Calculated properties

compound	space group	theory	D(E<sub>F</sub>) [per eV per atom]
Sn<sub>2</sub>PdRhBa	P4/nmm	r²SCAN	0.45
ZnAgPdZr	F-43m	r²SCAN	0.69
Zn<sub>3</sub>Ir<sub>2</sub>RhY<sub>3</sub>	P-62m	r²SCAN	0.43
Mn4Pt15Ga	P4/mmm	r²SCAN	0.74
Pt<sub>6</sub>BaB<sub>4</sub>	P-3m1	r²SCAN	0.28
IrSrO<sub>3</sub>	C2/c	r²SCAN	0.38
Cr<sub>6</sub>Ti<sub>7</sub>	C2/m	r²SCAN	0.82
D019 MoCo3	P63/mmc	r²SCAN	0.69